Calculated properties

At the r²SCAN level, rhombohedral Ta₂Mo₂C₃ (No. 166) (face: (0 0 1), rich: C) shows a (001) surface energy γ for the lowest-energy termination at the carbon-rich limit of 2.47 J m⁻² and a work function Φ of the lowest-energy (001) surface termination at the C-rich limit of 4.58 eV.